Calculated properties

With r2SCAN, we obtain for a (010)-oriented monoclinic ZnSiO3 pyroxene surface a semilocal electron affinity of 3.28 eV and a semilocal ionisation energy of 7.49 eV.
Calculations on a (001)-oriented CuAl3As2Se2 surface in No. 115 with r2SCAN+rVV10 yield a semilocal electron affinity of 3.57 eV and a semilocal ionisation energy of 4.93 eV.
Calculations on a (010)-oriented MgB2C2 surface in No. 58 with r2SCAN+rVV10 yield a semilocal electron affinity of 1.05 eV and a semilocal ionisation energy of 2.56 eV.
With r2SCAN+rVV10, we obtain for a (0001)-oriented PaNBr surface in No. 166 a semilocal electron affinity of 3.86 eV and a semilocal ionisation energy of 4.30 eV.
With r2SCAN+rVV10, we obtain for the (001) surface of scheelite-type LuVO4 in I41/a a semilocal electron affinity of 4.80 eV and a semilocal ionisation energy of 7.74 eV.
Calculations on a (10-2)-oriented Cd2TeBr3 surface in No. 14 with r2SCAN+rVV10 yield a semilocal electron affinity of 4.43 eV and a semilocal ionisation energy of 6.90 eV.
With r2SCAN+rVV10, we obtain for a (110)-oriented K2BaSnTe4 surface in No. 121 (remark: about 1.6 eV more on a face of like energy) a semilocal electron affinity of 2.64 eV and a semilocal ionisation energy of 3.77 eV.
Calculations on the (0001) surface of Rb2Sr(SeO3)2 in R-3m with r2SCAN+rVV10 yield a semilocal electron affinity of -0.19 eV and a semilocal ionisation energy of 4.52 eV.
With r2SCAN, we obtain for the (11-1) face of LaYO2(O2) in No. 8 a semilocal electron affinity of 1.26 eV and a semilocal ionisation energy of 5.46 eV.
Calculations on a (0001)-oriented rhombohedral Al4C3 surface with r2SCAN+rVV10 yield a semilocal electron affinity of 2.50 eV and a semilocal ionisation energy of 4.17 eV.
With r2SCAN+rVV10, we obtain for a (0001)-oriented Sn2As2Te5 surface in No. 164 a semilocal electron affinity of 4.46 eV and a semilocal ionisation energy of 4.58 eV.
Calculations on a (010)-oriented MgZn2Se3 surface in No. 9 with r2SCAN+rVV10 yield a semilocal electron affinity of 3.85 eV and a semilocal ionisation energy of 6.16 eV.
With r2SCAN+rVV10, we obtain for a (100)-oriented orthorhombic BiCrO3 surface (remark: about 0.7 eV less on a face of like energy) a semilocal electron affinity of 2.86 eV and a semilocal ionisation energy of 4.99 eV.
With r2SCAN+rVV10, we obtain for the (100) surface of MnCr2O4 in Fd-3m a semilocal electron affinity of 2.22 eV and a semilocal ionisation energy of 4.38 eV.
Calculations on the (110) surface of half-Heusler ScPtSb in F-43m with r2SCAN+rVV10 yield a semilocal electron affinity of 3.38 eV and a semilocal ionisation energy of 4.13 eV.
Calculations on a (100)-oriented In2GeSe4 surface in No. 12 with r2SCAN+rVV10 yield a semilocal electron affinity of 4.60 eV and a semilocal ionisation energy of 4.85 eV.